monoclinic Zn2Mg3Cd3S5Se3 (space group Cm) was studied in PBE, where its mean electron mass equals 0.17 electron masses.
rhombohedral NbAg3TeS3 (space group R3m) was studied in PBE, where its mean electron mass equals 1.32 electron masses.
Within PBEsol, monoclinic Zn2Ga2InAlO8 (space group C2/m) is found to have a mean electron mass of 0.24 electron masses.
Within r2SCAN+D3(BJ), monoclinic Sn2SSe3 (space group Pc) (remark: doubtful) is found to have a mean electron mass of 0.35 electron masses.
monoclinic Sn4MgSe3Te2 (space group Cm) was studied in PBE (remark: doubtful: the gap is so narrow that the bands may be inverted), where its mean electron mass equals 0.19 electron masses.
Within PBE, LiNbO3-type magnesium metasilicate is found to have a mean electron mass of 0.43 electron masses.
rhombohedral SnCdMgGeO6 (space group R3) was studied in PBEsol, where its mean electron mass equals 0.23 electron masses.
Within PBE+D3(BJ), a sheet of MoSeTe (space group R3m) (1 layer) (remark: doubtful) is found to have a mean electron mass of 0.61 electron masses.
Within PBE+D3(BJ), a sheet of In3Se2S (space group Cm) (2 layers) is found to have a mean electron mass of 0.17 electron masses.
Within r²SCAN, Zn2Cd3S4Te (space group I-4m2) is found to have a mean electron mass of 0.14 electron masses.
Within PBE+D3, a two-dimensional crystal of monoclinic In2SeS (space group Pm) (2 layers) is found to have a mean electron mass of 0.18 electron masses.
Within non-SCC DFTB+LJ (tight binding), BN (space group P-6m2) (remark: doubtful) is found to have a mean electron mass of 0.78 electron masses.
Within PW91, rhombohedral ScY2LaO6 (space group R3) is found to have a mean electron mass of 0.99 electron masses.
trigonal InScYN3 (space group P3m1) was studied in PBE, where its mean electron mass equals 0.48 electron masses.
A two-dimensional crystal of trigonal Ga2TeSe (space group P-3m1) (1 layer) was studied in PBE+D4, where its mean electron mass equals 0.16 electron masses.
Within r²SCAN, monoclinic Zn5MgS2Se3Te (space group Pm) is found to have a mean electron mass of 0.16 electron masses.